DFT results

1. bare (0001) face of ruthenium, reaction [C7H5O]* + Ru(tmm)(CO)3 → [C7H5O]Ru(tmm)(CO)2* + CO (Ru(tmm)(CO)3 = tricarbonyl(trimethylenemethane)ruthenium) at a full inhibitor layer of benzaldehyde (bound by benzaldehyde → C7H5O* + ½ H2; 2.5 per nm²), A = 1.57 nm² per cell: r2SCAN+rVV10 (remark: an unconfirmed saddle) reacting Ru···O separation at the transition state 2.83 Å, reacting Ru···C separation at the transition state 2.87 Å
2. amorphous Si3N4 with surface densities of 4.3 NH2 and 4.3 NH per nm², reaction [C5H7O2]* + RuCpEt(CO)2 → [C5H7O2]Ru(C5H5)Et(CO)* + CO (RuCpEt(CO)2 = dicarbonyl(cyclopentadienyl)(ethyl)ruthenium) at a full inhibitor layer of acetylacetone (enol) (bound by Hacac + NH2* → C5H7O2* + NH3; 3.4 per nm²), less one molecule per cell,, A = 1.16 nm² per cell: r2SCAN+rVV10 (remark: an unconfirmed saddle; one patch of a glass that a learned potential made; the slab has a lower form) reacting Ru···O separation at the transition state 2.71 Å, reacting Ru···C separation at the transition state 2.51 Å
3. clean (100) surface of TiN, reaction [CH3O]* + Ru(EtCp)2 → EtCp* + [CH3O]Ru(EtCp) (Ru(EtCp)2 = bis(ethylcyclopentadienyl)ruthenium) at a full inhibitor layer of trimethoxy(propyl)silane (bound by Si(nPr)(OMe)3 → SiC5H13O2* + CH3O*; 1.7 per nm²), less one molecule per cell,, A = 1.78 nm² per cell: r2SCAN+rVV10 (remark: an unconfirmed saddle; its electronic state is in doubt) reacting Ru···O separation at the transition state 3.01 Å, reacting C···Ti separation at the transition state 2.66 Å, transition-state Ru···C separation, minimum of 5 reacting pairs 2.16 Å, transition-state Ru···C separation, maximum of 5 reacting pairs 3.11 Å
4. methylated amorphous SiO2 with 2.8 × 10¹⁴ Si-CH3/cm² and 1.4 × 10¹⁴ OH/cm² (SiOCH model), reaction [CHO2]* + Ru(tmm)(CO)3 → [CHO2]Ru(tmm)(CO)2* + CO (Ru(tmm)(CO)3 = tricarbonyl(trimethylenemethane)ruthenium) at a full inhibitor layer of HCOOH (bound by HCOOH + OH* → CHO2* + H2O; 1.4 per nm²), A = 1.45 nm² per cell: r2SCAN+rVV10 (remark: an unconfirmed saddle; one patch of a glass that a learned potential made; the slab may have a lower form) reacting Ru···O separation at the transition state 2.58 Å, reacting Ru···C separation at the transition state 2.64 Å
5. amorphous Ta2O5 with 4.7 OH per nm², reaction Ru(tmm)(CO)3 → Ru(tmm)(CO)2* + CO (Ru(tmm)(CO)3 = tricarbonyl(trimethylenemethane)ruthenium) at a full inhibitor layer of bis(dimethylamino)dimethylsilane (bound by SiMe2(NMe2)2 + H* → SiC4H12N* + C2H7N; 3.1 per nm²), less one molecule per cell,, 1.27 nm² cell: r2SCAN+rVV10 (remark: one patch of a glass that a learned potential made; other bonds change too; the slab has a lower form) reacting Ru···O separation at the transition state 2.91 Å, reacting Ru···C separation at the transition state 2.89 Å
6. clean (001) surface of C54-TiSi2, reaction [CH3O]* + Ru(tmm)(CO)3 → [CH3O]Ru(tmm)(CO)2* + CO (Ru(tmm)(CO)3 = tricarbonyl(trimethylenemethane)ruthenium) at a full inhibitor layer of trimethoxy(propyl)silane (bound by Si(nPr)(OMe)3 → SiC5H13O2* + CH3O*; 1.3 per nm²), A = 1.57 nm² per cell: r2SCAN+rVV10 (remark: a spectator ligand has slipped on or left its metal; an unconfirmed saddle; the slab has a lower form) reacting Ru···O separation at the transition state 2.68 Å, reacting Ru···C separation at the transition state 2.86 Å
7. bare (111) face of copper, reaction RuO4 → RuO3* + O* at a full inhibitor layer of diethyl sulfide (bound by Et2S → C4H9S* + ½ H2; 2.7 per nm²), less one molecule per cell,, A = 1.48 nm² per cell: r2SCAN+rVV10 reacting Ru···O separation at the transition state 2.55 Å, reacting Ru···Cu separation at the transition state 2.60 Å, reacting O···Cu separation at the transition state 1.89 Å
8. model native oxide of Cu: Cu2O(100), bridging OH coverage 5.6 per nm², reaction Ru(tmm)(CO)3 → Ru(tmm)(CO)2* + CO (Ru(tmm)(CO)3 = tricarbonyl(trimethylenemethane)ruthenium) at a full inhibitor layer of 3-hexyne (bound by hexyne + H* → C6H11*; 2.8 per nm²), less one molecule per cell,, A = 1.43 nm² per cell: r2SCAN+rVV10 reacting Ru···O separation at the transition state 2.85 Å, reacting Ru···C separation at the transition state 3.31 Å
9. amorphous HfO2 with 6.7 OH per nm², reaction Ru(tmm)(CO)3 → Ru(tmm)(CO)2* + CO (Ru(tmm)(CO)3 = tricarbonyl(trimethylenemethane)ruthenium) at a full inhibitor layer of (dimethylamino)trimethylsilane (bound by SiMe3(NMe2) + H* → SiC3H9* + C2H7N; 2.5 per nm²), less one molecule per cell,, 1.19 nm² cell: r2SCAN+rVV10 (remark: an unconfirmed saddle; one patch of a glass that a learned potential made) reacting Ru···O separation at the transition state 2.62 Å, reacting Ru···C separation at the transition state 2.58 Å
10. hydroxylated monoclinic ZrO2(-111), with 4.5 bridging OH per nm², reaction Ru(tmm)(CO)3 → Ru(tmm)(CO)2* + CO (Ru(tmm)(CO)3 = tricarbonyl(trimethylenemethane)ruthenium) at a full inhibitor layer of aniline (bound by aniline + OH* → C6H6N* + H2O; 2.3 per nm²), 1.33 nm² cell: r2SCAN+rVV10 reacting Ru···O separation at the transition state 2.91 Å, reacting Ru···C separation at the transition state 2.47 Å